| crystal | space group | case | measured | method | remark | result |
|---|---|---|---|---|---|---|
| beta-cristobalite O₂Si | I4̄2d | +1.6% isotropic strain within the (001) plane | unstrained O2Si (hexagonal quartz-like): density = 2.65 g/cm³; unstrained O2Si (β-cristobalite, I-42d): a = 5.07, c = 7.17 Å | HSE | - | lattice constant a 5.116 Å; lattice constant c 7.284 Å; density 2.094 g/cm³; mean distance to the nearest neighbour 1.609 Å; shortest distance from Si to its first shell of neighbours 1.609 Å; longest distance from Si to its first shell of neighbours 1.609 Å |
| magnesium zinc oxide (Mg₅ZnO₆) | P4̄m2 | external pressure of 3 GPa | - | DD-r²SCANH | - | theoretical band gap 5.96 eV |
| In₂S₂Se | Immm | - | - | rev-vdW-DF2 | - | bulk modulus 44 GPa |
| AlN₂Nb₄Si | P6̄m2 | - | - | GGA-PBEsol | - | lowest optical phonon at the zone centre (negative if imaginary) 85.78 cm⁻¹; resistivity from phonons at 300 K (in the basal plane) 42.68 μΩ cm; resistivity from phonons at 300 K (along c) 243.8 μΩ cm; electron-phonon coupling constant λ 0.511; electrons' mean free path at 300 K 3.814 nm |
| Na2CuSbS4 | I-42m | - | - | GGA-PBEsol | - | formation energy -0.53 eV per atom |
| calcium nickel oxide (CaNiO₂) | Cmcm | - | - | r²SCAN | doubtful: the gap is so narrow that the bands may be crossed or inverted | theoretical smallest direct gap 0.720 eV |
| BF₄In | I4̄2m | - | - | HSE | - | theoretical smallest direct gap 5.639 eV |
| intermetallic La₂Pt | I4/mcm | - | - | PET-OMat-S (machine-learned potential) | - | volume 29.2 Å³ per atom |
| intermetallic ZrNiCuAl | P3̄m1 | - | - | HSE | doubtful: it includes the strain energy of another functional's geometry | formation energy -0.52 eV per atom |
| gallium scandium indium nitride (GaScIn₂N₄) | Cmmm | - | - | revPBE0 | - | theoretical band gap 2.59 eV |
| B3P2Sb | P3m1 | -1% biaxial strain in the (0001) plane | - | r²SCAN | - | energy relative to the unstrained cell 3.310 meV/atom; mean in-plane stress, positive in tension -3.800 GPa |
| Cu₃SSeTl | C2/m | - | - | DFT-LDA | doubtful: the cell and its end members may not have kept one structure | energy of mixing from TlCu3Se2 and TlCu3S2 in the C2/m structure 4.099 meV/atom |
| AlGa3N2PAs | Cm | - | - | r²SCAN | - | formation energy -0.40 eV per atom |
| Cu6GaGe | P-6m2 | - | - | GGA-PBEsol | - | volume 12.1 Å³ per atom |
| Ta5WN6 | P-6 | - | - | PET-OMAD-S (machine-learned potential) | - | shear modulus (Hill average) 174.7 GPa; Young's modulus (Hill average) 440.8 GPa; elastic constant C11 496.4 GPa; elastic constant C12 230.0 GPa; elastic constant C13 168.4 GPa; elastic constant C33 651.8 GPa |
| Cd₅SSe₅Zn | R3 | +0.5% isotropic strain within the (0001) plane | - | r²SCAN+rVV10 | - | theoretical smallest direct gap 1.273 eV |
| Al₂GeMgN₄ | I4̄2m | - | - | MS2 | - | theoretical smallest direct gap 3.670 eV |
| LuNNiSi | P4/nmm | - | - | GGA-PBEsol | - | formation energy -1.17 eV per atom |
| 1T-Se₂Sn | - | +3.38% [112̄0]/[0001] shear strain | - | optB88-vdW | - | energy relative to the unstrained cell 0.841 meV/atom; shear stress 0.300 GPa |
| intermetallic Mn₂CoAl | F4̄3m | -0.5% [001] uniaxial strain | - | GGA-PBEsol | doubtful | volume 11.2 Å³ per atom |
| Ga₃InS₂Te₄ | P1 | - | - | PET-OMat-S (machine-learned potential) | - | formation energy -0.42 eV per atom |
| intermetallic CdAuSn | F4̄3m | cell parameters taken from AgAuSn | - | HSE | - | density of states within about 0.2 eV of the Fermi level 0.260 states/eV per atom; mean Fermi velocity 13.36 10⁵ m/s |
| intermetallic Ba₂SrZn | P4/mmm | - | - | GGA-PBEsol | - | resistivity at 300 K 56.0 μΩ cm |
| barium palladium telluride (BaPdTe) | P6̄m2 | - | - | r²SCAN | - | volume 29.5 Å³ per atom |